rev-vdW-DF2 predicts that Ge4SeTe3 [Pm, #6] (ε_[100] = +1.6%, uniaxial) (remark: doubtful: the gap is so narrow that the bands may be inverted) has an electron band mass of 0.42 m_e.
PET-OMat-S (machine-learned potential) predicts that CoNiCu4Al4 [Cm] (remark: without LO-TO splitting) has a maximum zone-center phonon frequency (no LO-TO splitting) of 404 cm⁻¹.
PET-MAD-S 1.6 (machine-learned potential) predicts that In2Al3P5 [R3m, #160] (biaxial ε∥ = -2%, (0001) plane) has a strain energy per atom of 9.035 meV atom⁻¹ and a half-trace of the in-plane stress tensor (compression negative) of -3.358 GPa.
HSE12s gives PbZrO3 [R-3c, #167] a calculated direct band gap of 3.896 eV.